First-principles data

## InGa5N6 (Cm, #8), (001)-plane biaxial strain: +1.5%
HSE06@PBE results
calculated minimum direct band gap: 2.380 eV